Computed values

When In3SbTe6 (R3m, no. 160) is calculated with HSE06, the theoretical E_gap is 0.0 eV.

When Ag2Co2O3 (P21/c, no. 14) is calculated with PBE+U, the enthalpy of formation is -0.8 eV/atom.

When Pb2CoF6 (Cmce, no. 64) is calculated with PBE+U, the theoretical gap between occupied and unoccupied bands at the sampled k-points (may overestimate the band gap, reported as 0 below 0.1 eV) is 2.88 eV.

When cubic lanthanum cobaltite (Pm-3m, no. 221) (under 6 GPa) is calculated with PBEsol, the near-Fermi-level density of states (DOS, window half-width ≈ 0.2 eV) is 0.799 states/eV per atom, the spin polarization near E_F is -78.50 % and the largest local spin magnetic moment μ_spin is 1.201 μ_B.